DFT results

- CdCl4Zn, two-dimensional crystal, +2% biaxial strain in its plane: DFT (PBE) average distance from each atom to its closest neighbor 2.540 Å, thickness excluding van der Waals radii 2.767 Å, distance from chlorine to the closest atom in its first coordination shell 2.495 Å, largest Cl–ligand distance in the first coordination shell 2.678 Å
- SeTeTi, two-dimensional crystal: PET-OMAD-S (machine-learned potential) average in-plane Young's modulus of the sheet 34.92 N/m
- BrNa [Fm-3m, No. 225], on the lattice of NaCl: DFT (PBEsol) mean clamped-ion dielectric constant 3.146, long-wavelength refractive index n_∞ averaged over polarisation directions 1.774, birefringence Δn (n_e − n_o) 0.000; vs measured: unstrained BrNa (B1, Fm-3m): refractive index = 1.6412 (at 589 nm); unstrained BrNa (phase not stated): electronic permittivity = 2.6 (squared refractive index extrapolated from visible to infinite wavelength)
- Sc2TaNbSe6 [R3], +3% biaxial strain in the (0001) plane: DFT (PBE) lattice constant a 6.510 Å, lattice constant c 19.11 Å, theoretical density 5.947 g/cm^3, average distance from each atom to its closest neighbor 2.670 Å, distance from tantalum to the closest atom in its first coordination shell 2.654 Å, largest Ta–ligand distance in the first coordination shell 2.665 Å
- GaBP2 [R3m], -0.8% biaxial strain in the (0001) plane: r²SCAN+D3(BJ) direction-averaged hole mass m_h (harmonic mean) 0.264 m_0
- cubic O3SrV [Pm-3m, No. 221]: DFT (PBE) total magnetic moment per atom 0.07 μB per atom
- InN6Sc4Y [C2/m, No. 12]: DFT (LDA) (remark: doubtful) electron effective mass m* 0.31 m_0
- AsInNiZn [P3m1, No. 156], on the lattice of NiZnInSb: DFT (PBE) average distance from each atom to its closest neighbor 2.551 Å, mean distance between the arsenic site and the 9 closest atoms 2.878 Å
- Ga2InN3 [I-4m2, No. 119], -1% uniaxial strain along [001]: DFT (PBEsol) direction-averaged hole mass m_h (harmonic mean) 0.217 m_0, strain energy 0.547 meV atom⁻¹, longitudinal stress in uniaxial tension (+) or compression (−) -1.311 GPa
- GaInS2, two-dimensional crystal, +1% biaxial strain in its plane: DFT (r2SCAN) (remark: without LO-TO splitting) highest optical phonon frequency at Γ 327 cm-1
- Sn2V [P6422, No. 181], +3.6% uniaxial strain along [0001]: PW91 electronic density of states near the Fermi level (within about 0.2 eV) 0.657 states/eV per atom, spin polarisation of the electronic states near the Fermi level 23.60 %, largest local spin magnetic moment μ_spin 0.744 Bohr magnetons
- Al2Mg3S6 [R3, No. 146]: DFT (r2SCAN) computed smallest direct gap 3.660 eV
- Si4Ta2TiV [P2/m, No. 10]: DFT (PBE) electronic density of states near the Fermi level (within about 0.2 eV) 0.677 states/eV per atom
- LuO3Sc [R3, No. 146]: DFT (PBEsol) direction-averaged hole mass m_h (harmonic mean) 1.361 m_0
- Br4LaNd, two-dimensional crystal, +1.5% biaxial strain in its plane: PET-OMat-S (machine-learned potential) strain energy 4.337 meV atom⁻¹, mean in-plane 2D stress (positive = tensile) 0.986 N/m
- Pb4SSe3 [P4/mmm, No. 123]: B3LYP (remark: doubtful: it includes the strain energy of another functional's geometry) energy per atom referenced to the Pmm2 structure 1.05 meV atom⁻¹
- Ag2Cu3NiSn2 [Pm], +1% uniaxial strain along [001]: MACE-MPA-0 (machine-learned potential) strain energy 0.425 meV atom⁻¹, longitudinal stress in uniaxial tension (+) or compression (−) 0.846 GPa
- NiAs-type MoN [P63/mmc], +2.25% biaxial strain in the (10-10) plane, other dimensions held: DFT (PBE) electronic density of states near the Fermi level (within about 0.2 eV) 0.524 states/eV per atom, Fermi velocity averaged over the Fermi surface 6.386 10⁵ m/s, strain energy 26.07 meV atom⁻¹, average in-plane stress (tensile positive) 17.74 GPa
- Mo6NiSe8 [R-3, No. 148]: DFT (PBE) electronic density of states near the Fermi level (within about 0.4 eV) 0.706 states/eV per atom, spin polarisation of the electronic states near the Fermi level -8.79 %, largest local spin magnetic moment μ_spin 0.243 Bohr magnetons
- D022 TaAl3 [I4/mmm], -2% uniaxial strain along [001]: vdW-DF-C09 lowest ω_opt(Γ) (< 0 if imaginary) 165.1 cm-1
- ZrO2 [P42/nmc]: r²SCAN0 computed smallest direct gap 6.986 eV; vs measured: ZrO2 (tetragonal, P42/nmc): smallest direct gap = 5.87 eV (film, nanostructure, 5 nm layers in Al2O3 nanolaminate, Al2O3 absorption subtracted, optical transmission and reflection)
- MoN7Nb6 [R-3m, No. 166]: DFT (PBEsol) computed E_gap 0.00 eV
- gamma-Ni: DFT (PBEsol) (remark: doubtful) K_0 228 GPa; vs measured: bulk modulus = 177.3 GPa (293 K, unmagnetised, soft)
- AlAs4GaN3P3 [P3m1, No. 156]: PW91 electronic density of states near the Fermi level (within about 0.4 eV) 0.217 states/eV per atom
- CrMnO3 [R3, No. 146]: DFT (PBE) volume per atom 9.8 A^3/atom
- Mg10PbZn [P-62m, No. 189], +1.5% biaxial strain in the (0001) plane, other dimensions held: DFT (PBEsol) electronic density of states near the Fermi level (within about 0.4 eV) 0.390 states/eV per atom, strain energy 2.532 meV atom⁻¹, average in-plane stress (tensile positive) 1.250 GPa
- GeO4Ti [Cmmm, No. 65]: DFT (PBEsol) volume per atom 10.0 A^3/atom
- Hf2N4TiZr [P2/m, No. 10]: PET-OMat-S (machine-learned potential) volume per atom 11.4 A^3/atom
- MnNbP2 [P-3m1], at 3 GPa: MACE-MPA-0 (machine-learned potential) volume per atom 14.0 A^3/atom
- tetragonal CaO3Ti, -2% uniaxial strain along [110]: DFT (PBEsol) (remark: doubtful) electron effective mass m* 0.80 m_0
- AlN [P63/mmc, No. 194]: DFT (PBE) computed E_gap 4.73 eV; vs measured: AlN (wurtzite, P63mc): band gap = 6.23 eV (direct)
- In6NP3Sb2 [P3m1]: DFT (LDA) electronic density of states near the Fermi level (within about 0.4 eV) 0.097 states/eV per atom